DFT results

Within HSE, substitutional hydrogen on the nitrogen site in cubic boron nitride (neutral, H relaxed off-center) (remark: from a small supercell, whose images affect the defect strongly; rough, as a distortion around the defect is nearly unstable) is found to have a stretching force constant between H and B (the nearest B among the neighbors of H and of its starting site) of 30.5 eV/Å² and a stretching force constant between H and B (the 2nd to 4th nearest B among the neighbors of H and of its starting site) of 1.2 eV/Å².